First-principles data

At the PBEsol level, CsRbPtH4 [I-4m2] shows a volume of 21.9 Å³/atom. According to PBEsol, NiZrGe [Pnma] (+1% [010] uniaxial strain) has a density of states within about 0.4 eV of the Fermi level of 0.500 states/eV per atom, an energy relative to the unstrained cell of 0.872 meV/atom and a uniaxial stress, positive in tension of 1.768 GPa. At the MACE-MPA-0 (machine-learned potential) level, MoC [P-6m2] (same cell size and shape as VC) shows a shear modulus (Hill average) of 182.7 GPa, a Young's modulus (Hill average) of 494.9 GPa, an elastic constant C11 of 739.0 GPa, an elastic constant C12 of 371.6 GPa, an elastic constant C13 of 476.5 GPa and an elastic constant C33 of 1151 GPa. At the r2SCAN level, PdRb2SSe [C2/m] (C2/m ordering, 50% unlike pairs) shows a formation energy of -1.05 eV/atom. At the WC level, TaNb2Ni2Al7 [Cm] shows a density of states within about 0.4 eV of the Fermi level of 0.612 states/eV per atom. According to HSE06, Mn2HgGeO6 [R3] has a net magnetic moment of 0.20 μB/atom. According to SevenNet-l3i5 (machine-learned potential), NiVGe [I4/mmm] has a lowest optical phonon at the zone centre (negative if imaginary) of 65.96 cm⁻¹. According to PBEsol, InGa6P7 [I-4m2] (+2% biaxial strain in the (110) plane) has a volume of 21.2 Å³/atom. At the r2SCAN level, OsNi6Cu [P4/mmm] (remark: doubtful: a missing or small moment may come from starting with too little spin, or none) shows a formation energy of 0.11 eV/atom. According to PBEsol, ordered Ba1.5Sr0.5GeO3 [P-3m1] has an elastic Debye temperature of 196.7 K. According to HSE06, Mg3P2 [C2/m] (biaxially strained by -2.4% in the (001) plane, cell otherwise fixed) has a theoretical band gap of 2.06 eV. Experimentally, unstrained Mg3P2 (Ia-3) has a band gap of 1.6 eV (approximate value). At the r2SCAN-L level, Au2AlBSe4 [I-4] shows a hole mass (harmonic mean over directions) of 0.768 m_e. At the PBEsol level, PtErO2 [R-3m] shows a largest spin moment on one atom of 2.787 μB. According to r2SCAN+D3(BJ), C2Cl4N3Bi [Cmcm] has a density of states within about 0.4 eV of the Fermi level of 0.474 states/eV per atom. According to HSE06+D3(BJ), GaAlSe3 [Cmc21] (+2% uniaxial strain along [001], other dimensions held) has a theoretical band gap of 1.66 eV. According to r2SCAN, Ga2NiFe4 [R-3m] has a net magnetic moment of 1.43 μB/atom. At the LDA level, SiP2O7 [P63/m] shows a hole mass (harmonic mean over directions) of 1.848 m_e. According to optB88-vdW, ordered CuVSe1.5S1.5 [Pm] has a density of states within about 0.2 eV of the Fermi level of 0.589 states/eV per atom. At the rMS-RPBEl level, SnTa4C2Se [P-6m2] shows a density of states within about 0.2 eV of the Fermi level of 0.358 states/eV per atom. According to PBEsol, Pt3Co7Fe2 [Cm] ((001) biaxial strain, ε = -2%) has a net magnetic moment of 1.48 μB/atom. At the SevenNet-l3i5 (machine-learned potential) level, AlFeRe [I4mm] (remark: doubtful: it relaxed to a cell whose proportions differ from the given one's by over 8%) shows a lowest optical phonon at the zone centre (negative if imaginary) of 149.9 cm⁻¹. At the HSE06 level, FePtCo14 [Amm2] shows a net magnetic moment of 1.88 μB/atom. At the PBEsol level, BiSbOSe2 [Cmc21] (same cell size and shape as BiSbOS2) shows a hole mass (harmonic mean over directions) of 0.406 m_e. At the WC level, BaRbP [F-43m] shows a mean electron effective mass of 0.25 m_e.